First-principles data

triclinic Hf2NbSe3Te3 (space group P1) | HSE06+D3(BJ) | theoretical band gap 0.0 eV